## Nb2Tl4S11 (space group No. 2), (001) surface plane, Tl-terminated, with S beneath, from the bulk band edges
r2SCAN+rVV10 results
E_vac − E_VBM: 5.17 eV